DFT results

* (112̄0)-oriented Al₂AsBi surface (space group R3m, #160), 8.5 Å film: r²SCAN electron affinity 4.00 eV
* BSb, (110) film, about 8 Å thick, with P for the outermost Sb: r²SCAN electron affinity 4.70 eV
* (112̄0)-oriented ordered Sn₀.₅Ge₀.₂₅Si₀.₂₅ surface (space group R3m, #160), 6.4 Å film, hydrogen-capped: GGA-PBEsol electron affinity 3.70 eV
* Sb₂Te₃ (space group R3̄m, #166), 2D slab, 3 layers: WC electron affinity 4.38 eV